[GGA-PBEsol] SnGe3Se2S2 (space group Pm), 2 + 2 superlattice: average distance from S to its 6 nearest neighbors = 2.793 Å, average distance from Se to its 6 nearest neighbors = 2.831 Å